Task: estimate the harmonic transition-state theory on r2SCAN+rVV10//rev-vdW-DF2 result for the reaction Al(iPr-amd)(CH3)2* → Al(iPr-amd)(CH3)* + CH3* on Al/Cu-terminated θ-CuAl2(101) (iPr-amd: N,N'-diisopropylacetamidinate) (remark: the same calculation in rev-vdW-DF2 missed its lab check on barriers; an earlier saddle may be higher; no saddle was found on the path).
Answer: lg(k_fwd/s⁻¹) at 200 °C 11.3, lg(k_fwd/s⁻¹) at 300 °C 11.7, lg(k_fwd/s⁻¹) at 400 °C 12.0, log10 of the site-normalized backward rate constant in s⁻¹ at unit coverages, 300 °C 3.9 and log₁₀ of the surface reaction probability per collision from the gas phase at 300 °C 0.0

Q: What does harmonic transition-state theory on RPBE//rev-vdW-DF2 give for the reaction Mo(PhEt)2* → Mo(PhEt)* + PhEt* on Mo(110) precovered with 1.1 PhEt per nm² (1.75 nm² cell, PhEt: ethylbenzene) (remark: only an estimate, as no saddle converged; may be too fast, as any rise to the separated fragments isn't counted; the reactant is unbound in this method, so this means little)?
A: The lg(k_fwd/s⁻¹) at 200 °C is 1.6, the lg(k_fwd/s⁻¹) at 300 °C is 3.4 and the lg(k_fwd/s⁻¹) at 400 °C is 4.6.

Q: What does harmonic transition-state theory on optB88-vdW//rev-vdW-DF2 give for the splitting of surface-bound CH₃NH into surface-bound CH₂NH and one hydrogen adatom on the molybdenum/silicon-terminated (110) face of tetragonal MoSi₂ (remark: the same calculation in rev-vdW-DF2 missed its lab check on barriers)?
A: The lg(k_fwd/s⁻¹) at 200 °C is 3.1, the lg(k_fwd/s⁻¹) at 300 °C is 4.7, the lg(k_fwd/s⁻¹) at 400 °C is 5.9 and the log10 of the site-normalized backward rate constant in s⁻¹ at unit coverages, 300 °C is 3.7.

Q: What does harmonic transition-state theory on rev-vdW-DF2 give for the reaction Rh(CH2CHCHCH2)(Cp)* → Rh(cyclo[CCHCHCHCH])(CH2CHCHCH2)* + H* on Rh(211) precovered with 1.7 (Cp) per nm² (surface cell area 1.78 nm²) (remark: this method missed its lab check on clean surfaces' barriers; the layer rearranges into a higher form than its reference, and a lower one may exist; the search may have missed a lower arrangement of the layer; may be too fast, as any rise to the separated fragments isn't counted)?
A: The lg(k_fwd/s⁻¹) at 200 °C is 9.5, the lg(k_fwd/s⁻¹) at 300 °C is 10.1, the lg(k_fwd/s⁻¹) at 400 °C is 10.6 and the log10 of the reactive sticking coefficient at 300 °C, neglecting site blocking by the layer is 0.0.

Task: estimate the harmonic transition-state theory on r2SCAN+rVV10//rev-vdW-DF2 result for the reaction Ir(MeCp)(chd)* → Ir(cyclo[C(CH2)CHCHCHCH])(chd)* + H* on Ir(211) precovered with 7.7 O per nm² (1.82 nm² cell, chd: 1,3-cyclohexadiene) (remark: the same calculation in rev-vdW-DF2 missed its lab check on clean surfaces' barriers; an adsorbate's ring lies on the surface, and has nearly left its metal; an adsorbed state may be short-lived; may be too fast, as any rise to the separated fragments isn't counted).
Answer: lg(k_fwd/s⁻¹) at 200 °C 4.6, lg(k_fwd/s⁻¹) at 300 °C 6.0 and lg(k_fwd/s⁻¹) at 400 °C 7.0

Task: estimate the harmonic transition-state theory on optB88-vdW//rev-vdW-DF2 result for the reaction Zr(CH3O)(MeCp)* → Zr(MeCp)* + CH3O* on Al-terminated D023-ZrAl3(110) (remark: the same calculation in rev-vdW-DF2 missed its lab check on barriers).
Answer: lg(k_fwd/s⁻¹) at 200 °C 4.2, lg(k_fwd/s⁻¹) at 300 °C 5.7, lg(k_fwd/s⁻¹) at 400 °C 6.8 and log10 of the site-normalized backward rate constant in s⁻¹ at unit coverages, 300 °C 4.5

Q: What does harmonic transition-state theory on RPBE//rev-vdW-DF2 give for the elementary step O₂_ads → 2 O_ads at the Al-terminated NiAl(100) surface (remark: the path may rise further; it probably has a faster way to split; only an estimate, as no saddle converged)?
A: The lg(k_fwd/s⁻¹) at 200 °C is 12.0, the lg(k_fwd/s⁻¹) at 300 °C is 12.1, the lg(k_fwd/s⁻¹) at 400 °C is 12.1, the log10 of the site-normalized backward rate constant in s⁻¹ at unit coverages, 300 °C is -25.8 and the log₁₀ of the surface reaction probability per collision from the gas phase at 300 °C is 0.0.

Q: What does harmonic transition-state theory on RPBE//rev-vdW-DF2 give for the cleavage of HCHO* into CH₂* and O* on the (0001) face of ruthenium predosed with 1.9 chd per square nanometre (1.59 nm² cell, chd: 1,3-cyclohexadiene)?
A: The lg(k_fwd/s⁻¹) at 200 °C is 3.8, the lg(k_fwd/s⁻¹) at 300 °C is 5.5, the lg(k_fwd/s⁻¹) at 400 °C is 6.6 and the log10 of the site-normalized backward rate constant in s⁻¹ at unit coverages, 300 °C is -3.5.